[r²SCAN] Ti3Pt2In3 (P-62m): L* = 79, a* coordinate in CIELAB color space = 0.00, colour coordinate b* = 6, metric chroma C*_ab = 6
[r²SCAN] Y5RuPd2 (Pbam): L* = 74, a* coordinate in CIELAB color space = 3, colour coordinate b* = 0.00, metric chroma C*_ab = 3
[r²SCAN] MnFe2Pt (I4/mmm): L* = 80, a* coordinate in CIELAB color space = 0.00, colour coordinate b* = 0.00, metric chroma C*_ab = 0.00
[r²SCAN] Hf5Ru4Cu (P4/mmm): L* = 76, a* coordinate in CIELAB color space = -1, colour coordinate b* = 5, metric chroma C*_ab = 5
[r²SCAN] BaLa2ScO5 (Immm): L* = 42, a* coordinate in CIELAB color space = 7, colour coordinate b* = 3, metric chroma C*_ab = 8
[r²SCAN] CuSbS (Pnma): L* = 70, a* coordinate in CIELAB color space = 1, colour coordinate b* = -2, metric chroma C*_ab = 2
[r²SCAN] TaNbMn2 (P4/mmm): L* = 83, a* coordinate in CIELAB color space = -1, colour coordinate b* = 0.00, metric chroma C*_ab = 1
[r²SCAN] Mo5Ge3C (P63/mcm): L* = 77, a* coordinate in CIELAB color space = 2, colour coordinate b* = 3, metric chroma C*_ab = 4
[r²SCAN] HfNbPd (P4/nmm): L* = 78, a* coordinate in CIELAB color space = 1, colour coordinate b* = 3, metric chroma C*_ab = 3
[r²SCAN] Sc3AuC (Pm-3m): L* = 72, a* coordinate in CIELAB color space = -4, colour coordinate b* = -3, metric chroma C*_ab = 4
[r²SCAN] Ba2Si (P-62m): L* = 74, a* coordinate in CIELAB color space = 2, colour coordinate b* = 0.00, metric chroma C*_ab = 2
[r²SCAN] ordered SrSn1.5Ge0.5 (Imm2): L* = 73, a* coordinate in CIELAB color space = -4, colour coordinate b* = -3, metric chroma C*_ab = 5